formula; space group; system; functional; cell volume per atom [A^3/atom]
Tl2WO4; P-3m1, #164; -; hybrid DFT (HSE06); 21
BaAl2Se4; P4/nbm, #125; -; r²SCAN+rVV10; 28
BaNi3O6; P-31m; -; DFT (r2SCAN); 13
LiBaInSb2; I-4m2, #119; spin polarization neglected; DFT (r2SCAN); 30